Computed values

Ge(100)-(2×1) with one OH and one H per dimer, all OH on the same side of the dimer row, reaction O-H* + BCl3 → O-BCl2* + HCl (first ligand exchange), in-plane supercell area 1.28 nm² | rev-vdW-DF2//r2SCAN+rVV10 (remark: r2SCAN+rVV10 missed its lab check on barriers) | activation barrier (from the adsorbed state) 0.88 eV | transition-state energy (relative to the separated reactants) -0.48 eV | reverse barrier (from the adsorbed products) 0.47 eV
surface reaction CH3C(C)CHC(CH3)CHO* + O* ⟶ CH3C(C)CHC(CH3)CO* + OH* on the Ru(0001) slab | r2SCAN+rVV10//rev-vdW-DF2 (remark: the same calculation in rev-vdW-DF2 missed its lab check; a lower path, on which other bonds change too, may exist) | activation barrier from the separately adsorbed reactants 1.72 eV